Simulation summary

With r2SCAN+rVV10//rev-vdW-DF2, we obtain for adsorbed H₂ reacting with adsorbed Br to give adsorbed HBr plus adsorbed H on the tetragonal MoSi₂(110) surface terminated by both Mo and Si (remark: not checked against measurements) a reaction energy E_rxn, non-interacting separate adsorbates of 1.48 eV.
Calculations on the etch step (*N)2(*NH)SiF + HF(g) + H2O(g) → (*N)(*NH)SiF2 + *NH + H2O(g) (HF breaking the Si-N back bond (to *N), with H2O as the proton's relay) on Si₃N₄ (amorphous, surface F: 4.3 nm⁻², surface NH: 4.3 nm⁻²) (at the Si that starts bonded to F at 1.59, N at 1.69, N at 1.80 and N at 1.84 Å, whose 1.80 Å bond breaks, 1.16 nm² cell) with HSE06-D3(BJ)//r2SCAN+rVV10 (remark: not checked against measurements; its edge-sharing tetrahedra may be unusually reactive; one patch of a glass that a learned potential made; one site of one small amorphous model; the surface is metastable, as it has a lower form) yield a final-state energy relative to the separated reactants (products still adsorbed) of -0.77 eV.